Computed values

crystal  symmetry  functional  bulk elastic modulus [GPa]
Ge3SiO8  Cmmm, #65  r2SCAN meta-GGA  266